* reaction Ru(C6H6)(chd)* → Ru(chd)* + C6H6* on Ru(0001) precovered with 7.5 CO per nm², 1.59 nm² cell, chd: 1,3-cyclohexadiene: rev-vdW-DF2 (remark: this method missed its lab check on clean surfaces' barriers; the path may rise further; any barrier to entering the layer is left out; only an estimate, as no saddle converged) saddle-point energy with respect to the gaseous reactant -1.12 eV
* H–Si(100)(2×1) with one Si–H bond per dimer atom, O atom (in C4H10O2Sb; bonded to C and Sb; one of 2 alike) of the adsorbed product of the step Si-H* + Sb(OEt)3 → Si-Sb(OEt)2* + EtOH, adsorption density 0.85 nm⁻²: r²SCAN ΔSCF on r²SCAN+rVV10 geometries (remark: not checked against measurements; the product may have lower forms) initial-state part of the O 1s shift (relative to O bonded to C and Sb in gaseous Sb(OEt)3) 0.28 eV
* amorphous In-Ga-Zn oxide (In:Ga:Zn = 3:1:1), O atom (neighbours In at 2.09 Å (which has 5 O), In at 2.14 Å (6 O), In at 2.18 Å (6 O), In at 2.31 Å (6 O)), defect-free, quenched sample 7, 1 eV broadening, energy scale calibrated to ZnO's measured peak: LAK with a full core hole on r²SCAN geometries (remark: not checked against measurements; a learned potential made the glass) O K-edge XANES peak height (absolute cross section, peak 1 of 2) 1.09 Mb, O K-edge XAS intensity at the top of peak 2 of 2 (as a cross section) 0.77 Mb
* Cr-doped wurtzite GaN with Cr on 25% of cation sites, σ = 0, single SQS configuration, Ga36Cr12N48: HSE06 (remark: this method missed its lab check; an electronic state is unsure) calculated band gap (counting any defect levels) 1.07 eV
* bare Ir(111), C atom (in C2H6N; bonded to 3 H and N; one of 2 alike) of the adsorbed product of the step Ta(NMe2)5 → Ta(NMe2)4* + NMe2*, coverage 0.98 per nm²: PBEsol ΔSCF on r²SCAN+rVV10 geometries (remark: its lab check passed, but had no case like this; the product may have lower forms) C 1s binding energy (referenced to the Fermi level, calibrated to one measured line) 284.92 eV
* Ba-doped rock-salt SrO (4 Ba replacing Sr in 16 formula units), monodomain at 0 K and constant strain, one unstressed quasi-random configuration, SG P1, pseudocubic lattice parameters a ≤ b ≤ c: LDA (remark: not checked against measurements) effective dielectric constant along the a axis over a ±1 MV/cm field range 31.7, a-axis polarisation induced by a field of 1 MV/cm 2.72 μC cm⁻², capacitive energy density at an a-axis electric field of 1 MV/cm 1.35 J/cm³
* ScPtGa (Pnma, orthorhombic), (010) single crystal, transport along [100], fully diffuse surface scattering (p = 0): r²SCAN + a Boltzmann size-effect model (remark: not checked against measurements; its bulk resistivity comes from a calculation that missed its lab check) thin-film resistivity at 295 K and 5 nm thickness 28.9 uOhm cm, thin-film resistivity at 295 K and 10 nm thickness 25.4 uOhm cm, thin-film resistivity at 295 K and 20 nm thickness 23.6 uOhm cm
* Si_Se in free-standing monolayer 1T-ZrSe2: r²SCAN+rVV10 with spin–orbit coupling (remark: one charge is never the lowest in HSE06 (negative U); such values missed their lab check) (-/2-) double acceptor level above the valence band 0.70 eV, (-/2-) double acceptor level below the conduction band -0.01 eV, (-1/-2) transition level referenced to vacuum -5.14 eV
* dissociation of adsorbed SiCl4 into adsorbed SiCl3 and adsorbed Cl on the Si-terminated (110) surface of Mo3Si precovered with 7.4 Cl per nm², supercell area of 1.35 nm²: RPBE//rev-vdW-DF2 (remark: the layer rearranges into a higher form than its reference, and a lower one may exist; the reactant is unbound in this method, so this means little) reaction barrier measured from the adsorbed reactant 2.87 eV
* α-Al2O3 (R-3c), Cl on O's site next to Mg on Al's site, charge +1, spin 1/2, about C1 symmetry, nucleus: Mg with 4 O at 1.86 to 2.22 Å and 1 Cl at 2.32 Å, part of the defect, 2.62 Å from the atom with the most spin: PBEsol on HSE06 geometries (remark: this charge is never the stable one) magnesium-25 quadrupole coupling constant eQV_zz/h 16.1 MHz, Voronoi atomic spin population ρ 0.002 electrons
* adsorbed F atom on suspended monolayer SnSe with the puckered, black-phosphorus-like structure: HSE06 (remark: such sites, shapes and spins missed their lab check) net spin polarization N_↑ − N_↓ in the +1 charge state 0.0 μ_B, nearest-neighbor F–Sn distance in charge state +1 1.92 Å, height of fluorine above the surface atomic plane of the 2D layer (charge state +1) 1.28 Å, atomic charge of F by Bader partitioning, total charge +1 -0.73 e, net spin polarization N_↑ − N_↓ in the 0 charge state 1 μ_B, nearest-neighbor F–Sn distance in charge state 0 1.97 Å
* the reaction SiH2Cl2* → SiH2Cl* + Cl* on Si-terminated TaSi2(10-12) precovered with 3.9 N(CH3)2 per nm², 1.53 nm² cell: harmonic transition-state theory on optB88-vdW//rev-vdW-DF2 (remark: the same calculation in rev-vdW-DF2 missed its lab check on clean surfaces' barriers; an adsorbed state may be short-lived; it may split as it lands; the layer rearranges into a higher form than its reference, and a lower one may exist; further bonds break past the saddle) 200 °C forward rate constant, log10(k/s⁻¹) 1.6, 300 °C forward rate constant, log10(k/s⁻¹) 3.2, 400 °C forward rate constant, log10(k/s⁻¹) 4.3